B3LYP-D4/C-PCM with no outer waters run on aqueous [La(C2O4)2(H2O)4]⁻, dodecahedral, singlet, ligand bound by 4 carboxyl O; ligand, in any protonation state: oxalate finished: shortest bond length from La to the ligand's carboxyl O = 2.513 Å, longest bond length from La to the ligand's carboxyl O = 2.539 Å, shortest bond length from La to water = 2.653 Å, longest bond length from La to water = 2.688 Å